First-principles data

fluorite-type Al₂Pt [Fm3̄m, #225]; SOGGA11; average DOS within approximately ±0.4 eV of the Fermi level 0.395 states/eV per atom
CoCuMgO₃ [Pmn2₁, #31]; BEEF-vdW; average DOS within approximately ±0.4 eV of the Fermi level 0.717 states/eV per atom; largest atomic spin magnetic moment 1.733 μ_B
Hf₂Se₃Te₃Ti [P3m1, #156], Bi replacing Te (BiTe) (site 1 of 3), 1 in 12; r2SCAN+D3(BJ); average DOS within approximately ±0.4 eV of the Fermi level 0.269 states/eV per atom
Au₆LuY [Pmm2, #25]; r2SCAN meta-GGA; average DOS within approximately ±0.4 eV of the Fermi level 0.337 states/eV per atom; mixing energy relative to YAu₃ and LuAu₃ in the Pmmn structure 1.394 meV atom⁻¹